Computed values

Compound  Symmetry  Case  Functional  Result
CdAl4Sb4S  R3m  -  r2SCAN+rVV10  B/G 1.98; longitudinal sound velocity v<sub>L</sub> 4.70 km s⁻¹; transverse wave speed c<sub>T</sub> 2.58 km s⁻¹; average speed of sound 2.88 km s⁻¹; T<sub>Debye</sub> 281 K; κ<sub>ph</sub>,min 0.59 W/m-K
VZn  P4/mmm  -  r2SCAN  interband imaginary permittivity ε″ at 3 eV 24; interband imaginary permittivity ε″ at 5 eV 7.9
La2GdSbO7  Imma  121Sb Mössbauer spectrum  r2SCAN  chemical isomer shift of antimony with respect to InSb 7.95 mm/s; e²qQ for Sb -4.57 mm/s; Sb-site V<sub>zz</sub> 10.4 ×10²¹ V/m²; η<sub>Q</sub>(Sb) 0.36
CuAg<sub>8</sub>Ga<sub>2</sub>  C2/m  -  r2SCAN  shortest Ag–Ga distance 2.74 Å; shortest Cu–Ag distance 2.76 Å
Sr<sub>2</sub>AlSbSe<sub>5</sub>  Cmc2<sub>1</sub>  -  r2SCAN+rVV10  V/N 26.8 Å3/atom
Sc<sub>2</sub>Mg<sub>5</sub>Al  Amm2  -  r2SCAN  real part of the dielectric constant at a wavelength of 633 nm -9.0; dielectric loss factor ε″ at 633 nm wavelength 19
AlOF  P21/c  -  r2SCAN  B<sub>0</sub> 122 GPa
Sr<sub>3</sub>Fe<sub>2</sub>WO<sub>9</sub>  C2/m  -  r2SCAN+U  electron DOS mass m<sub>de</sub> 4.6 m0; N<sub>c</sub> at 300 K 2.5e+20 cm^-3; E(next same-spin CB) − E(lowest CB) 0.13 eV; m<sub>h</sub> 1.5 m0; hole density-of-states effective mass 4.4 m0; N<sub>V</sub> (300 K) 2.3e+20 cm^-3
Li<sub>3</sub>Tl<sub>3</sub>CdBr<sub>8</sub>  R-3m  -  r2SCAN+rVV10  electron DOS mass m<sub>de</sub> 0.42 m0; N<sub>c</sub> at 300 K 6.8e+18 cm^-3; energy separation between the two lowest conduction bands 0.78 eV; m<sub>h</sub> 0.74 m0; hole density-of-states effective mass 1.2 m0; N<sub>V</sub> (300 K) 3.2e+19 cm^-3
ZrNi<sub>3</sub>  R-3m  -  r2SCAN  average Zr Bader charge 1.61 e; average Ni Bader charge -0.54 e
HfNiP2  P4/nmm  -  r2SCAN  perceptual lightness L* 78; a* value 1; b* (CIELAB color) 1; C* (CIELAB color) 2
SrZrRh  P4/nmm  -  r2SCAN  mean atoms-in-molecules (AIM) basin volume for Sr 23.6 Å3; mean atoms-in-molecules (AIM) basin volume for Zr 17.5 Å3; mean atoms-in-molecules (AIM) basin volume for Rh 39.9 Å3
Zr6CN5  C2/m  -  r2SCAN  Zr 4d PDOS at E<sub>F</sub> (states/eV/Zr atom) 0.43; C 2p PDOS at E<sub>F</sub> (states/eV/C atom) 0.085; N 2p PDOS at E<sub>F</sub> (states/eV/N atom) 0.097
AcIBrF  R3m  -  r2SCAN shifted to the HSE06 gap + spin-orbit coupling  long-wavelength limit of the optical refractive index n<sub>∞</sub> 1.92; optical permittivity ε<sub>opt</sub> 3.70; real refractive index (589 nm) 1.97; long-wavelength birefringence 0.026; birefringence at 589 nm 0.028; V<sub>d</sub> 28
AcPdSb  P6<sub>3</sub>/mmc  -  r2SCAN+rVV10  Sb-site V<sub>zz</sub> -10.0 ×10²¹ V/m²; η<sub>Q</sub>(Sb) 0.00; size of the Sb NMR quadrupolar coupling C<sub>Q</sub> 131 MHz; highest-frequency Sb NQR line 39.4 MHz
FeW3(PO4)6  P1  -  r2SCAN+U  N<sub>V</sub> (300 K) 3.6e+20 cm^-3; separation of the two highest valence bands in the VBM spin channel 0.11 eV; separation of the valence-band edges of the two spin channels 1.71 eV
V3WMo  C2/m  -  r2SCAN  elastic constant C<sub>44</sub> 65.1 GPa; elastic constant C<sub>55</sub> 79.2 GPa; elastic constant C<sub>66</sub> 56.5 GPa; elastic constant C<sub>15</sub> 12.9 GPa; elastic constant C<sub>25</sub> -30.1 GPa; elastic constant C<sub>35</sub> 17.8 GPa
Ni<sub>5</sub>AlAs<sub>2</sub>  Immm  -  r2SCAN  shear modulus 69.2 GPa; Young's modulus 183 GPa; Poisson's ratio 0.32; ρ 7.76 g/cm³; B 170 GPa; A^U 0.27
SrCaMgSbAs  Cmc2<sub>1</sub>  -  r2SCAN+rVV10  Sb 5s PDOS per atom integrated over occupied states 1.8; occupied Sb 5s band centre relative to the VBM -8.72 eV; Sb 5p PDOS per atom integrated over occupied states 5.0; occupied Sb 5p band centre relative to the VBM -1.70 eV; As 4s PDOS per atom integrated over occupied states 1.8; occupied As 4s band centre relative to the VBM -10.07 eV
YAu<sub>2</sub>Al  P6<sub>3</sub>/mmc  -  r2SCAN  Y-site V<sub>zz</sub> -3.43 ×10²¹ V/m²; η<sub>Q</sub>(Y) 0.00; Al-site V<sub>zz</sub> 3.16 ×10²¹ V/m²; η<sub>Q</sub>(Al) 0.00; size of the Al NMR quadrupolar coupling C<sub>Q</sub> 11.2 MHz; highest-frequency Al NQR line 3.36 MHz
Ru2Ga13  P-1  -  r2SCAN  average Ru Bader charge -0.78 e; average Ga Bader charge 0.12 e
MoFe<sub>3</sub>  Fm-3m  -  r2SCAN  400–700 nm absorption cross section per volume of a sphere in water in the small-particle limit 9.0 μm²/μm³; 700–1350 nm absorption cross section per volume of a sphere in water in the small-particle limit 4.1 μm²/μm³
Sr2Pt2GaAl  Ibam  -  r2SCAN  interband imaginary permittivity ε″ at 3 eV 7.7; interband imaginary permittivity ε″ at 5 eV 4.0
YHfPd<sub>4</sub>Al<sub>2</sub>  P-6m2  -  r2SCAN  Y-site V<sub>zz</sub> -5.85 ×10²¹ V/m²; η<sub>Q</sub>(Y) 0.00; Hf-site V<sub>zz</sub> -17.1 ×10²¹ V/m²; η<sub>Q</sub>(Hf) 0.00; size of the Hf NMR quadrupolar coupling C<sub>Q</sub> 1389 MHz; highest-frequency Hf NQR line 298 MHz